Q: What does rev-vdW-DF2 give for the reaction Ru(CH3)Cp(CO)2* + O* → Ru(CH2)Cp(CO)2* + OH* on Ru(0001) precovered with 10.1 O per nm² (in-plane cell area 1.59 nm²) (remark: this method missed its lab check on clean surfaces' barriers; the barrier may be too high, as the path starts above the reactants' lowest state; the clean surface's cell may differ in width; it binds differently on the clean surface)?
A: The change in transition-state energy from the clean surface, with both energies relative to the gas is 2.87 eV.